Simulation summary

Formula & Case & Method & Remark & Result \\
\hline
an O vacancy with added N near the interface of amorphous Al2O3 on amorphous InGaZn4O7 & 2.2 Å into the amorphous InGaZn4O7 from interface 1 & TASK & one site in one model; the glass itself may hold the carrier; includes a wider rearrangement of the stack; the same calculation in HSE06 missed its lab check & (+3/+2) charge transition level above the a-InGaZn$_{4}$O$_{7}$ VBM 0.86 eV; (+3/0) charge transition level above the a-InGaZn$_{4}$O$_{7}$ VBM 0.40 eV; (+2/0) charge transition level above the a-InGaZn$_{4}$O$_{7}$ VBM 0.17 eV \\
near-interface oxygen vacancy in a-HfO$_{2}$/a-InGaZn$_{4}$O$_{7}$ & 4-coordinated site (all Hf) in amorphous HfO$_{2}$, 5.5 Å away from interface 2 & HISS & one site in one model; one charge is only metastable; a nearby site is lower; a lower state of another sort isn't counted; not converged with the cell's size; a lower structure may be missing; the same calculation in HSE06 missed its lab check & (+2/0) charge transition level above the a-InGaZn$_{4}$O$_{7}$ VBM 4.54 eV \\